{"formula": "ZnFeO(PO₄)", "sg": "Cc", "xc": "r2SCAN+U", "hole mass (along c) [m_e]": 0.86, "hole mass (along b) [m_e]": 5.3, "hole mass (normal to the bc plane) [m_e]": 7.8}
{"formula": "Li5BiO5", "sg": "C2/m", "xc": "DFT-r2SCAN", "distance to the next valence band [eV]": 0.11}